Simulation summary

crystal & case & theory & remark & ¹⁷O C_Q [MHz] \\
\hline
amorphous InGaZnO4 of low density (5.53 g/cm³) & O atom (bonded to 1 In and 2 Ga; 3.63 Å from the defect) at an O vacancy holding two H (charge 0; as two H on metals; the missing O was bonded to 2 In, 1 Ga and 1 Zn; nearest metals Ga at 1.7 Å, Zn at 2.1 Å, In at 2.5 Å, In at 2.8 Å and Ga at 2.9 Å) & HSE06 on r²SCAN geometries & such values missed their lab check; a learned potential made the glass & 5.73 \\